Computed values

Compound	Space group	Case	Functional	Remark	Defect formation energy [eV]
F1 H3 K4	I4/mmm, No. 139	neutral potassium vacancy (VK) (next to 2 F and 4 H), supercell size: 32 atoms, reference: pure elements	PBEsol+D3(BJ)	doubtful: it includes the strain energy of another functional's geometry	3.5
SnPt3S4Se4	Cm	neutral Pt vacancy (next to 3 S and 3 Se), 36-atom cell, from the pure elements	TM	doubtful: it includes the strain energy of another functional's geometry	3.0